With DFT (PBEsol), we obtain for the band of the Ru-O stretch of OH bonded to Ru (mixed with the skeletal bend at C bonded to O and Ru; skeletal bend at Ru bonded to two C and three O; one mode per cell) at the reacting site after the step O-Ru(C5H5)(CO)2* + H2O → O-Ru(OH)(CO)2* + CpH (earlier: RuCpEt(CO)2 binds at O-H and loses Et as C2H6) on (101)-oriented alpha-cristobalite SiO2 with 4.9 Q3 Si-OH surface sites per nm² (1.6 nm² supercell) (remark: the product may have lower forms) a mean length of the stretching bonds of 2.038 Å. Calculations on the band of the antisymmetric Si-N stretch of N bonded to Hf and two Si (one mode per cell) at the reacting site before the step N-HfCl(NH2)2* + NH3 → N-Hf(NH2)3* + HCl (earlier: HfCl4 binds at N-H and loses Cl as HCl, then NH3 replaces the grafted group's Cl with NH2, releasing HCl (twice)) on β-Si3N4(0001) with 6.0 NH2 and 6.0 NH per nm² (1.5 nm² cell) with r²SCAN+rVV10 yield a mean length of the stretching bonds of 1.689 Å, a Cartesian force constant between the bond's two atoms (along the bond) of 21.3 eV/Å² and a share of the named motion in the band of 65 %. With rev-vdW-DF2, we obtain for the band of the Hf-O stretch of O bonded to Hf and Si (mixed with the bend of SiH bonded to Hf and two O; the lower in wavenumber of 2 such; one mode per cell) at the reacting site after the step O-H* + SiH3(NSi2H6) → O-SiH3* + disilazane on HfO2(-111) (monoclinic, hydroxylated, terminal OH 2.3/nm², bridging OH 2.3/nm²) (1.3 nm² supercell) (remark: the product may have lower forms) a mean length of the stretching bonds of 2.041 Å.